Simulation summary

The (100) surface of orthorhombic perovskite lutetium cobaltite (8.1 Å thick film) was studied in HSE06, where its VBM depth below vacuum equals 6.80 eV.
Within optB88-vdW, a freestanding sheet of ordered W₀.₅Mo₀.₅S₁.₅Se₀.₅ (No. 26) (3-layer) (remark: doubtful) is found to have a VBM depth below vacuum of 5.92 eV.